DFT results

We ran r2SCAN meta-GGA on CaAgScSe3 in P21/m and found that its electron density of states mass is 0.67 m_e, its effective density of conduction states at 300 K is 1.4e+19 per cm³, its distance to the next conduction band is 0.27 eV, its hole mass is 0.51 m_e, its hole density of states mass is 0.76 m_e and its effective density of valence states at 300 K is 1.7e+19 per cm³.
When Y3Sc3RuBi2 in P-62m is calculated with r²SCAN+rVV10, the magnetisation is 0.028 T and the spin polarisation at Fermi level is 37 %.
When Y5Fe2S2 in Cmcm is calculated with r2SCAN meta-GGA, the mean Bader charge (Y) is 1.32 e, the mean Bader charge (Fe) is -1.65 e and the mean Bader charge (S) is -1.66 e.
When Hf5PdSn3 in P63/mcm, hexagonal is calculated with r2SCAN meta-GGA, the mean Bader charge (Hf) is 1.19 e, the mean Bader charge (Pd) is -1.33 e and the mean Bader charge (Sn) is -1.54 e.
When Co3O5F in P2/m, monoclinic is calculated with r²SCAN+U, the nearest neighbours (Co–O) is 1.81 Å and the nearest neighbours (Co–F) is 1.94 Å.
When V5Ru6Zn in Cmmm is calculated with r2SCAN meta-GGA, the electrons per atom (filled shells, V 3d) is 3.8, the band centre from the Fermi level (filled shells, V 3d) is -2.83 eV, the electrons per atom (filled shells, Ru 4d) is 7.4, the band centre from the Fermi level (filled shells, Ru 4d) is -3.40 eV, the electrons per atom (filled shells, Zn 3d) is 9.9 and the band centre from the Fermi level (filled shells, Zn 3d) is -7.47 eV.
When Hf6NS in R-3 is calculated with r2SCAN meta-GGA, the unscreened plasma energy of free electrons is 2.38 eV, the least unscreened plasma energy over polarisations is 2.13 eV, the lowest plasmon is 16.68 eV, the sunlight absorbed by an opaque piece is 47 %, the daylight through a 10 nm film is 24 % and the width of hyperbolic range is 0.00 eV.
When Ca3Ni3Al in Cmcm, orthorhombic is calculated with r2SCAN meta-GGA, the shear modulus is 29.1 GPa, the Young's modulus is 75.2 GPa, the Poisson ratio is 0.29, the density is 3.82 g/cm³, the hydrostatic bulk modulus is 59.3 GPa and the universal anisotropy index is 0.13.
We ran r2SCAN meta-GGA on Ir2ZnGa2 in P4/mbm, tetragonal and found that its colour CIELAB (L*) is 78, its colour CIELAB (a*) is -1, its colour CIELAB (b*) is 5 and its colour CIELAB (C*) is 5.
We ran r2SCAN meta-GGA on Ag2Au7Al2 in Imm2, orthorhombic and found that its colour CIELAB (L*) is 89, its colour CIELAB (a*) is -2, its colour CIELAB (b*) is 8 and its colour CIELAB (C*) is 8.
When FeCoGa in I4mm, tetragonal is calculated with r2SCAN meta-GGA, the energy of formation is -0.12 eV per atom.
When BaCaPtSi3 in Fmmm, orthorhombic is calculated with r2SCAN meta-GGA, the mean Bader basin volume (Ba) is 25.4 Å³, the mean Bader basin volume (Ca) is 15.1 Å³, the mean Bader basin volume (Pt) is 32.1 Å³ and the mean Bader basin volume (Si) is 22.8 Å³.